Calculated properties

Q: What does DFT (r2SCAN) give for RbRu(SO4)2 [C2/m]?
A: The quadrupole coupling size (Ru) is 183 MHz, the highest NQR line (Ru) is 51.3 MHz, the field gradient Vzz (S) is -2.56 ×10²¹ V/m², the field gradient's asymmetry (S) is 0.10, the quadrupole coupling size (S) is 4.30 MHz and the highest NQR line (S) is 2.15 MHz.

Q: What does DFT (r2SCAN) give for tetragonal Mg2 Pd2 Sr1 [I4/mmm]?
A: The quadrupole coupling size (Mg) is 2.05 MHz, the highest NQR line (Mg) is 0.616 MHz, the field gradient Vzz (Pd) is -6.14 ×10²¹ V/m², the field gradient's asymmetry (Pd) is 0.00, the quadrupole coupling size (Pd) is 98.0 MHz and the highest NQR line (Pd) is 29.4 MHz.

Task: estimate the DFT (r2SCAN) result for orthorhombic Ba2 Ca1 Pd2 [Immm].
Answer: quadrupole coupling size (Ca) 5.04 MHz, highest NQR line (Ca) 1.08 MHz, field gradient Vzz (Pd) -6.55 ×10²¹ V/m², field gradient's asymmetry (Pd) 0.78, quadrupole coupling size (Pd) 104 MHz and highest NQR line (Pd) 28.6 MHz

Task: estimate the DFT (r2SCAN) result for orthorhombic Ca1 Ir1 Mg2 [Pnma].
Answer: quadrupole coupling size (Mg) 11.6 MHz and highest NQR line (Mg) 3.21 MHz